Calculated properties

monoclinic HfO$_2$ [P2$_1$/c], nearest-neighbor Ba$_{Hf}$–N$_{O}$ pair, charge -1, on the O site with 3 Hf at 2.04 to 2.14 Å
functional: r2SCAN
remark: such values missed their lab check
initial-state O 1s BE shift vs. pristine bulk (one atom at 2.9 Å from the defect center, highest-valued of 4 distinct environments there): 0.28 eV
initial-state shift in O 1s core-electron binding energy (ΔCEBE) from its perfect-crystal value, for a single atom 3.2 Å from the defect center: -0.53 eV
initial-state shift in O 1s core-electron binding energy (ΔCEBE) from its perfect-crystal value, for a single atom 3.3 Å from the defect center: -0.58 eV
initial-state shift in O 1s core-electron binding energy (ΔCEBE) from its perfect-crystal value, for a single atom 3.4 Å from the defect center: -0.24 eV
initial-state O 1s BE shift vs. pristine bulk (one atom at 4.0 Å from the defect center, lower-valued of 2 distinct environments there): -0.73 eV
O 1s BE(defective) − BE(pristine), initial state only, single atom, higher-valued of 2 kinds of site at 4.0 Å from the defect centre: -0.67 eV

HfZrO$_4$ [Pc], nearest-neighbor La$_{Hf}$–Va$_{O}$ pair, polar orthorhombic phase, Hf and Zr in alternate (001) planes, charge -3, on the O site with 2 Hf at 2.04 to 2.13 Å and 1 Zr at 2.17 Å
functional: r2SCAN
remark: such values missed their lab check
initial-state O 1s BE shift vs. pristine bulk (one atom at 3.1 Å from the defect center, lower-valued of 2 distinct environments there): -0.71 eV
O 1s BE(defective) − BE(pristine), initial state only, single atom, higher-valued of 2 kinds of site at 3.1 Å from the defect centre: -0.40 eV
initial-state shift in O 1s core-electron binding energy (ΔCEBE) from its perfect-crystal value, for a single atom 3.3 Å from the defect center: -0.55 eV
initial-state shift in O 1s core-electron binding energy (ΔCEBE) from its perfect-crystal value, for a single atom 3.4 Å from the defect center: -0.64 eV
initial-state shift in O 1s core-electron binding energy (ΔCEBE) from its perfect-crystal value, for a single atom 3.5 Å from the defect center: -0.23 eV
initial-state shift in O 1s core-electron binding energy (ΔCEBE) from its perfect-crystal value, for a single atom 3.6 Å from the defect center: -0.45 eV

alpha-Al2O3 [R-3c], La on Al's site next to Si on Al's site, charge -1
functional: r2SCAN
remark: such values missed their lab check
initial-state shift in O 1s core-electron binding energy (ΔCEBE) from its perfect-crystal value, for a single atom 2.9 Å from the defect center: -1.77 eV
initial-state shift in O 1s core-electron binding energy (ΔCEBE) from its perfect-crystal value, for a single atom 3.2 Å from the defect center: -0.75 eV
initial-state shift in O 1s core-electron binding energy (ΔCEBE) from its perfect-crystal value, for a single atom 3.3 Å from the defect center: -0.82 eV
initial-state shift in O 1s core-electron binding energy (ΔCEBE) from its perfect-crystal value, for a single atom 3.6 Å from the defect center: -0.75 eV
initial-state shift in O 1s core-electron binding energy (ΔCEBE) from its perfect-crystal value, for a single atom 4.0 Å from the defect center: -0.81 eV
initial-state shift in O 1s core-electron binding energy (ΔCEBE) from its perfect-crystal value, for a single atom 4.1 Å from the defect center: -0.77 eV

zircon-type ZrSiO$_4$, nearest-neighbor La$_{Zr}$–Va$_{O}$ pair, charge -1
functional: r2SCAN
remark: such values missed their lab check
initial-state shift in O 1s core-electron binding energy (ΔCEBE) from its perfect-crystal value, for a single atom 2.3 Å from the defect center: -0.41 eV
initial-state O 1s BE shift vs. the perfect crystal (avg. of 2 atoms, 2.5 Å from defect center): -0.52 eV
initial-state O 1s BE shift vs. the perfect crystal (avg. of 2 atoms, 2.6 Å from defect center): -0.67 eV
initial-state O 1s core-level shift (CLS, binding-energy scale) from the perfect lattice for one atom in the shell 3.3 Å from the defect center, ranked 3rd of the shell's 3 site classes by decreasing value: -0.71 eV
initial-state ΔE$_B$(O 1s) w.r.t. perfect crystal (one atom at r = 3.3 Å from defect center, 2nd highest value of 3 site types at this r): -0.58 eV
initial-state O 1s core-level binding energy shift relative to pristine bulk, averaged over 2 atoms at 3.3 Å from the defect center (highest value among 3 inequivalent site types at that distance): -0.10 eV